Computed values

## barium aluminum indium oxide (Ba2AlInO5) (Fmm2)
hybrid DFT (HSE06) results
remark: doubtful: it includes the strain energy of another functional's geometry
energy of mixing ΔE_mix (reference states: Ba2In2O5 and Ba2Al2O5, both in space group I-42m): -3.250 meV/atom